First-principles data

r²SCAN with HSE06 band edges gives Zn on Li's site in LiMg4Os2H13 (P63/mmc) (in equilibrium with the phases into which the crystal would decompose) a formation energy with Fermi level at valence band top (charge +1) of -1.25 eV and a formation energy with Fermi level at valence band top (charge -1) of 5.78 eV.
r²SCAN with HSE06 band edges predicts that As on C's site in 3C-SiC (F-43m) (in the growth that favours it most) (remark: further charges may be stable) has a formation energy with Fermi level at valence band top (charge +1) of 1.20 eV and a formation energy with Fermi level at valence band top (charge 0) of 3.39 eV.
r²SCAN with HSE06 band edges gives a vacant Al site (Vac_Al) in Zn3GaAlSe6 (zinc gallium aluminum selenide) (R3, #146) (growth conditions giving the lowest defect formation energy) a formation energy with Fermi level at valence band top (charge +1) of 1.78 eV, a formation energy with Fermi level at valence band top (charge -2) of 4.14 eV and a formation energy with Fermi level at valence band top (charge -3) of 5.87 eV.
r²SCAN+rVV10 with HSE06 band edges gives a F atom occupying a S lattice site (F_S) in S7Sb2Ta2 (Imm2, #44) (4d site at (0, 0.31, 0.18), at the chemical potential limit giving the lowest defect formation energy) a formation energy with Fermi level at valence band top (charge +1) of 0.98 eV and a formation energy with Fermi level at valence band top (charge -1) of 0.94 eV.